We ran HSE06 hybrid DFT on the point defect Cl_{Se} (site 1 of 6) in MgCd₂Se₃ (space group P1, triclinic) (1-in-12 replacement) and found that its calculated largest energy gap near the Fermi level is 1.725 eV and its calculated E_gap (HOMO-LUMO) is 0.000 eV. We ran r2SCAN meta-GGA on Mn₄Ru₄Rh₄SiGe₃ (space group P-43m, cubic) (remark: doubtful: it includes the strain energy of another functional's geometry) and found that its E_f is -0.5 eV atom⁻¹. When NaAgC₂(110) (space group P4/mmm, tetragonal) (slab thickness = 10.5 Å) is calculated with HSE06 hybrid DFT, the mean nearest-neighbour distance is 1.807 Å, the z_max − z_min of the slab's atomic positions is 8.193 Å and the shortest interatomic distance is 1.237 Å. When Er substituting for Ti in TiGeO4 (space group P2/c) (1 in 4) is calculated with HSE06 hybrid DFT (remark: doubtful), the calculated largest energy gap near the Fermi level is 2.918 eV. When RhCo (space group P-3m1, trigonal) is calculated with HSE06 hybrid DFT, the electronic density of states near the Fermi level (within about 0.2 eV) is 0.511 states/eV per atom, the spin polarization near the Fermi level is -20.25 % and the maximum spin magnetic moment on a single atom is 2.203 μB. When ScRuGa₅ (space group P4/mmm, tetragonal) is calculated with r2SCAN+SOC, the electronic density of states near the Fermi level (within about 0.4 eV) is 0.350 states/eV per atom. We ran r2SCAN meta-GGA on LaTl₂BiSe₄ (space group P2/m, monoclinic) and found that its bulk modulus is 39 GPa. We ran r2SCAN meta-GGA on ScRuNiSi₂(100) (space group I-4m2, tetragonal) (slab thickness = 5.8 Å) and found that its mean nearest-neighbour distance is 2.392 Å, its z_max − z_min of the slab's atomic positions is 4.089 Å and its shortest interatomic distance is 2.246 Å. When La₂ZnGa₂ (space group C2/m, monoclinic) is calculated with r2SCAN+SOC, the electronic density of states near the Fermi level (within about 0.4 eV) is 0.598 states/eV per atom. We ran HSE06 hybrid DFT on double perovskite Sr₂CoNbO₆ (space group Fm-3m, cubic) and found that its calculated largest energy gap near the Fermi level is 3.680 eV and its calculated E_gap (HOMO-LUMO) is 3.680 eV. When Pd3Tl2S2 (space group R-3m) is calculated with DFT-LDA (remark: doubtful: it includes the strain energy of another functional's geometry), the E_f is -0.4 eV atom⁻¹. When K₂AgCoH₆ (space group P-3m1, trigonal) is calculated with HSE12, the calculated largest energy gap near the Fermi level is 3.770 eV and the calculated E_gap (HOMO-LUMO) is 3.770 eV. When Ga₅NPAs₃ (space group Cm, monoclinic) is calculated with HSE06 hybrid DFT, the cell volume per atom is 20 Å3/atom. We ran GGA-PBEsol on the point defect Cl_{I} in SrAcO₂I (space group I4mm, tetragonal) (11.1% Cl-doped) and found that its calculated largest energy gap near the Fermi level is 3.018 eV and its calculated E_gap (HOMO-LUMO) is 3.018 eV. When Sc4HfAl2 (space group R-3m) is calculated with PET-OMAD-S (machine-learned potential), the bulk modulus is 73 GPa. When Ca substituting for Sr (next to 5 Ga and 2 Ge) in Sr4Ga3Ge (space group Pmm2) (1 in 16) is calculated with vdW-DF2, the electronic density of states near the Fermi level (within about 0.4 eV) is 0.736 states/eV per atom.